DFT results

* trigonal Al₃NP₂ [P3m1]: r2SCAN effective mass of electrons 0.21 m₀
* trigonal ordered AlP₀.₅As₀.₅ [P3m1]: GLLB-SC effective mass of electrons 0.33 m₀